In5 cluster on Ru(0001), unreacted with the surface by r²SCAN+rVV10 (remark: this method missed its lab check; a larger cell may hold a lower, longer shape; the program warned about an electronic state; the heaped form may be barely stable, or a saddle) -> energy of the heaped or upright form less the flat-lying form 0.90 eV
gas-phase ion-pair formation e⁻ + Si(iPr)F2 → SiF2⁻ + iPr⁺ + e⁻ by CCSD(T)//ωB97X-D3(BJ) (remark: not checked against measurements) -> thermochemical threshold E_th(0 K) 8.63 eV
amorphous InGaZnO4, O atom (bonded to 2 Ga and 1 Zn; 3.67 Å from the defect) at an O vacancy (charge +2; the missing O was bonded to 2 In and 1 Zn; nearest metals In at 2.2 Å, Ga at 2.4 Å, Zn at 2.7 Å, Ga at 3.0 Å and In at 3.0 Å) by r²SCAN (remark: not checked against measurements; a learned potential made the glass; without the cell's charged background, about 0.2 eV higher per unit of positive charge; with the core hole its sign may differ) -> initial-state contribution to the O 1s binding energy shift from the average over O atoms in the defect-free film 0.20 eV, initial-state contribution to the O 1s binding energy shift, referenced to the same atom with no defect present -0.27 eV
baddeleyite-type hafnium dioxide, Al–F complex (Al_{Hf}–Fᵢ), charge -1, spin 1/2, about C1 symmetry, nucleus: O with 3 Hf at 2.06 to 2.13 Å, 2.49 Å from the atom with the most spin by r²SCAN on HSE06 geometries (remark: this charge is never the stable one; the sign means little, as η is near 1) -> ¹⁷O quadrupole coupling constant -0.90 MHz